{"compound": "α-cristobalite SiO2(101) with 4.9 single silanols per nm²", "system": "O atom (in C2H8GaHfO3; bonded to Ga and Hf; accepting an H bond from O) of the adsorbed product of the step Hf-O-H* + GaMe3 → Hf-O-GaMe2* + CH4 (earlier: HfCl4 binds at O-H and loses Cl as HCl, then H2O replaces the grafted group's Cl with OH, releasing HCl (three times)), coverage 0.61 per nm²", "method": "PBEsol ΔSCF on r2SCAN+rVV10 geometries", "remark": "its lab check passed, but had no case like this; the product may have lower forms", "O 1s binding energy (referenced to the vacuum level of the adsorbate-free surface, calibrated to one measured line) [eV]": 535.91, "O 1s binding energy shift relative to the substrate peak [eV]": -2.03}